α-cristobalite SiO2(101) slab bearing 4.9 single silanols (≡Si-OH) per square nanometer of surface, band of the Hf-O stretch of OH bonded to Hf (one mode per cell) at the reacting site after the step O-Hf(C5H5)(NMe2)(OH)* + H2O → O-Hf(C5H5)(OH)2* + HNMe2 (earlier: HfCp(NMe2)3 binds at O-H and loses NMe2 as HNMe2, then H2O replaces the grafted group's NMe2 with OH, releasing HNMe2), A_cell = 1.6 nm²; rev-vdW-DF2 (remark: the product may have lower forms); d_avg of the bonds involved in the stretching mode: 1.993 Å